crystal, case, theory, remark, transition-state energy relative to the gas-phase reactant [eV], "transition-state destabilization relative to the clean surface, both energies referenced to the gas (positive = less stable) [eV]"
the reaction Ru(PhEt)(chd)* → Ru(cyclo[C(CH2CH2)CHCHCHCHCH])(chd)* + H* on Ru(10-15) precovered with 1.2 PhEt per nm², "1.69 nm² cell, PhEt: ethylbenzene, chd: 1,3-cyclohexadiene", r2SCAN+rVV10//rev-vdW-DF2, the same calculation in rev-vdW-DF2 missed its lab check on clean surfaces' barriers, -4.89, 0.83